| compound | space group | theory | mean bond length at the Cu site for 6-fold coordination [Å] |
|---|---|---|---|
| CuNiZn2S8 | P-1 | r2SCAN meta-GGA | 2.457 |